At the r²SCAN+rVV10 level, CsInSe3 (P2_1/c, monoclinic) (remark: doubtful: it includes the strain energy of another functional's geometry) shows a formation energy from the elements of -0.88 eV per atom.

According to HSE06@PBE, a substitutional N impurity at the As site in gallium(III) arsenide (1 out of 16) has a theoretical maximum gap around the Fermi energy of 0.793 eV and a theoretical energy gap between occupied and unoccupied states of 0.793 eV. Experiment gives undoped GaAs (cubic, F-43m) a band gap of 1.35 eV.